First-principles data

Within GGA-PBE, Cd2WMoO8 (P2) is found to have an E$_{form}$ of -1.8 eV atom⁻¹.